First-principles data

TASK predicts that a sheet of NbTeSeI2 (space group C2/m) (2 layers) has a VBM depth below vacuum of 4.92 eV.